When CdZnCu4O8 (space group F-43m) is calculated with SevenNet-l3i5 (machine-learned potential), the speed of sound (shear waves, polycrystal) is 2.051 km s⁻¹ and the Debye characteristic temperature from elastic data is 309.6 K. We ran r2SCAN meta-GGA on AlPd9V2 (space group P4/mmm) and found that its a-axis length is 3.856 angstrom and its c-axis lattice parameter is 11.70 angstrom. We ran DFT-LDA on the (001) surface of Ti3VC3 (space group Cmcm) (10.8 Å film) (remark: doubtful: it includes the strain energy of another functional's geometry) and found that its surface energy per unit area is 2.08 J m⁻². We ran HSE06 hybrid DFT on Cu3Rh3Ir (space group P63/m) and found that its electronic density of states near the Fermi level (within about 0.4 eV) is 0.670 states/eV per atom. We ran vdW-DF-C09 on a 2D slab of Mn2GeBr6 (space group C2/m) (thickness of 2 layers) and found that its energy of cleavage is 0.29 J m⁻². When neutral V_{Y} (15-fold site) in Zn2AgY5 (space group Fmmm) (32-atom cell, chemical potentials of the pure elements) is calculated with DFT-LDA (remark: doubtful: it includes the strain energy of another functional's geometry), the formation energy is 2.49 eV. We ran MN15 on FeKSSe (space group P2) and found that its calculated largest E_g near the Fermi energy is 3.761 eV, its calculated highest occupied to lowest unoccupied eigenvalue gap is 3.761 eV and its maximum spin magnetic moment on a single atom is 3.563 μ_B. When dihafnium nitride (space group Pnnm) is calculated with HSE06 hybrid DFT (remark: doubtful: it includes the strain energy of another functional's geometry), the E_form is -1.28 eV atom⁻¹. We ran HSE06 hybrid DFT on neutral Cd_{i} in Zn3CdMg2S6 (space group Cm) (24 atoms per supercell) and found that its calculated largest E_g near the Fermi energy is 1.597 eV and its calculated highest occupied to lowest unoccupied eigenvalue gap is 1.316 eV. When Sn_{Ni} in tetrataenite (FeNi) (25% Sn-doped) is calculated with HISS, the electronic density of states near the Fermi level (within about 0.4 eV) is 0.339 states/eV per atom, the electron spin polarization in an energy window around E_F is -34.42 %, the net spin magnetization integrated over the cell is 13.63 μ_B and the maximum spin magnetic moment on a single atom is 3.238 μ_B. When Se substituting for Br in Cs2SnBr2Cl4 (space group I4/mmm) (1 in 8) is calculated with DD-r²SCANH (remark: doubtful), the calculated largest E_g near the Fermi energy is 3.487 eV. When Ir4MnTa3 (space group Cmmm) is calculated with r2SCAN meta-GGA, the a-axis length is 7.508 angstrom, the lattice constant b is 8.051 angstrom, the c-axis lattice parameter is 4.077 angstrom, the density ρ is 18.42 g/cm^3, the mean nearest-neighbour (NN) spacing is 2.692 angstrom and the mean bond length at the Mn site for 12-fold coordination is 2.768 angstrom. We ran r2SCAN meta-GGA on the (100) surface of AgAl (space group C2/m) (12.2 Å film) and found that its work function Φ is 4.40 eV. We ran DFT (PBEsol) on a SnNiRhLaAs(1 0 0) slab (space group P4/nmm) (slab thickness = 6.4 Å) (remark: doubtful: the cell's symmetry or starting geometry may have kept it from a lower structure) and found that its surface energy per unit area is 1.19 J m⁻². We ran r2SCAN meta-GGA on Ir_{Pt} (site 3 of 4) in Pt9RuMg2 (space group P4/mmm) (on 1 of 18 sublattice sites) and found that its electronic density of states near the Fermi level (within about 0.4 eV) is 0.897 states/eV per atom. We ran MACE-MPA-0 (machine-learned potential) on Al4Ir2Mn (space group R-3m) and found that its isotropic shear modulus μ (Hill approximation) is 74.47 GPa, its Young's modulus (Voigt–Reuss–Hill average) is 193.0 GPa, its C11 is 280.3 GPa, its C12 is 118.8 GPa, its C13 is 82.58 GPa and its C33 is 292.1 GPa. When WRh2Cu (space group I4/mmm) is calculated with PET-OMAD-S (machine-learned potential), the C44 is 124.3 GPa, the Poisson's ratio ν_H in the Hill approximation is 0.321, the longitudinal sound velocity v_l (polycrystalline) is 5.415 km s⁻¹, the speed of sound (shear waves, polycrystal) is 2.779 km s⁻¹ and the Debye characteristic temperature from elastic data is 389.7 K. We ran HSE06 hybrid DFT on a Mo2V(0 1 0) slab (space group Cmcm) (slab thickness = 13.0 Å) and found that its calculated bandgap energy is 0.00 eV. We ran DFT (PBEsol) on Mg_{Zn} in ZnRh3La2P4 (space group P-4m2) (on 1 of 4 sublattice sites) and found that its energy of substitution is -0.43 eV. When Sc2IrO6 (space group P42/mnm) is calculated with optB86b-vdW, the electronic density of states near the Fermi level (within about 0.4 eV) is 0.613 states/eV per atom. When neutral V_{Al} (next to 2 Ag, 4 Al, 1 Co and 3 Ru) in Al5AgCoRu3 (space group Cm) (30 atoms per supercell) is calculated with HSE06 hybrid DFT, the electronic density of states near the Fermi level (within about 0.4 eV) is 0.237 states/eV per atom, the electron spin polarization in an energy window around E_F is -5.51 %, the net spin magnetization integrated over the cell is 8.746 μ_B and the maximum spin magnetic moment on a single atom is 2.483 μ_B. When Rh_{Sn} in strontium tin oxide (space group Imma) (25% Rh-doped) is calculated with AM05, the net spin magnetization integrated over the cell is 0.999 μ_B and the maximum spin magnetic moment on a single atom is 0.571 μ_B. We ran DFT (PBEsol) on Ag3Hf (space group P4/nmm) and found that its electronic density of states near the Fermi level (within about 0.2 eV) is 0.358 states/eV per atom, its isotropic shear modulus μ (Hill approximation) is 34.68 GPa, its Young's modulus (Voigt–Reuss–Hill average) is 94.89 GPa, its C11 is 147.6 GPa, its C12 is 99.57 GPa and its C13 is 114.6 GPa. When the (010) surface of AgAlS2 (space group Pna21) (3.9 Å film) is calculated with DFT (PBEsol), the VBM depth below vacuum is 6.30 eV.